compound & symmetry & case & theory & remark & result \\
\hline
ordered Sn0.5Ge0.5Se2 & P1, triclinic & Sb-for-Se substitution (site 3 of 4), 1 out of 24 & PBEsol & doubtful & substitutional energy 0.83 eV \\
K3TiTa2O9 & P-3m1 & - & r2SCAN+rVV10 & - & average DOS within approximately ±0.4 eV of the Fermi level 0.368 states/eV per atom \\